We ran RPBE on rescaled r²SCAN geometries on interstitial boron in Ta (space group Im-3m) (under 1 bar each of B2H6 and H2, if no compound forms) (remark: the same calculation in r2SCAN missed its lab check on heats of solution; beyond the dilute limit, so only a formal value) and found that its log₁₀ solubility of B (B/host atomic ratio) at 100 °C is 6.3, its log₁₀ solubility of B (B/host atomic ratio) at 400 °C is 5.9 and its log₁₀ solubility of B (B/host atomic ratio) at 800 °C is 5.9. We ran HSE on a carbon self-interstitial adjacent to boron incorporated on the silicon sublattice in 4H-SiC (in its lowest form at each charge) (remark: its two charges lie on unlike sites or axes; not checked against measurements) and found that its CTL (+1/0) referenced to the valence band edge, cell volume changed hydrostatically by -1.5% is 1.758 eV, its CTL (+1/0) referenced to the valence band edge, cell volume changed hydrostatically by +1.5% is 1.727 eV, its CTL (+1/0) referenced to the valence band edge, -2% in-plane biaxial strain on (001) is 1.635 eV, its CTL (+1/0) referenced to the valence band edge, +2% in-plane biaxial strain on (001) is 1.649 eV, its ε(+1/0) − E<sub>VBM</sub> for the lowest-energy orientation under [100] uniaxial stress at -1% strain is 1.669 eV and its ε(+1/0) − E<sub>VBM</sub> for the lowest-energy orientation under [100] uniaxial stress at +1% strain is 1.707 eV. We ran HSE on interstitial rhodium in monoclinic HfO<sub>2</sub> (in its lowest form at each charge) (remark: the supercell may bias an open shell's anisotropy; not checked against measurements) and found that its shift of the defect formation energy on -1.5% hydrostatic volume change, q = +2, Fermi level pinned at the valence band maximum is 161 meV, its shift of the defect formation energy on +1.5% hydrostatic volume change, q = +2, Fermi level pinned at the valence band maximum is -186 meV, its formation enthalpy change of the defect in charge state +2 with -2% equibiaxial strain in the (001) plane, Fermi energy at the valence-band edge is 236 meV, its formation enthalpy change of the defect in charge state +2 with +2% equibiaxial strain in the (001) plane, Fermi energy at the valence-band edge is -281 meV, its strain-induced shift in formation energy for charge state q = +2 with E<sub>F</sub> at the valence band maximum, uniaxial stress along [100], ε = -1% is 19 meV and its strain-induced shift in formation energy for charge state q = +2 with E<sub>F</sub> at the valence band maximum, uniaxial stress along [100], ε = +1% is -25 meV. When an ordered monolayer of the phosphonic acid C7H9O3P (R-PO(OH)2 → RPO3H* + H*, R = benzyl, H* on a surface anion) on bare rutile TiO2(110) (3.49 molecules per nm², 2 per cell) is calculated with rev-vdW-DF2 (remark: not checked against measurements; sensitive to the slab's thickness; protons moved, so the layer isn't quite the equation's product), the reaction energy per molecule relative to the uncoated surface and gas-phase molecules (negative = favorable) is -2.64 eV and the area-normalized reaction energy with respect to the uncoated substrate and the vapor (negative values favorable) is -9.2 eV/nm². When an O atom (bonded to 1 Ga and 2 Zn; 3.18 Å from the defect) at an O vacancy with one H 2.1 Å away (charge +1; as H on metal; the missing O was bonded to 3 Ga; the metals nearest to the vacant site are Ga at 1.9 Å, Ga at 2.2 Å, Ga at 2.4 Å, Zn at 2.6 Å and Zn at 2.7 Å) in amorphous gallium zinc oxide with an atomic Ga:Zn ratio of 1:2 is calculated with r²SCAN (remark: such values missed their lab check; a learned potential made the glass), the nuclear quadrupole coupling constant C_Q of ¹⁷O is 4.63 MHz and the η<sub>Q</sub> is 0.17. We ran HSE on B on Ga's site in GaAl7N8 (space group Cm) (an ordered alloy) and found that its d<sub>NN</sub>(B–N) at q = +1 is 1.53 angstrom and its B dopant offset from the lattice site at q = +1 is 0.49 angstrom. We ran harmonic transition-state theory on rev-vdW-DF2 on the reaction Ir(C2H4)2(Cp)* → Ir(cyclo[CCHCHCHCH])(C2H4)2* + H* on Ir(111) (remark: this method missed its lab check on barriers; an adsorbate's ring lies on the surface, and has nearly left its metal; the barrier may be too low, as DFT didn't follow the whole path; no saddle, as the path falls straight to the products) and found that its log10 k<sub>b</sub> (s⁻¹ per site, unit coverages) at 300 °C is -11.8. When an aluminum-vacancy complex in C (space group Fd-3m) (charge 0, spin 1/2, about Cs symmetry, nucleus: C with 3 C at 1.50 to 1.52 Å and 1 Al at 2.02 Å, 3.0 Å from the atom with the most spin, mean of 2 alike) is calculated with HSE, the isotropic ¹³C hyperfine coupling constant is -39.3 MHz, the dipolar part of the ¹³C hyperfine interaction, (A∥ − A<sub>iso</sub>)/2 is -15.9 MHz, the N↑ − N↓ in the atom's Voronoi cell is -0.139 electrons, the integrated s spin density inside the atomic PAW sphere is -0.008 electrons and the l = 1 component of the spin population in the atom's PAW sphere is -0.086 electrons.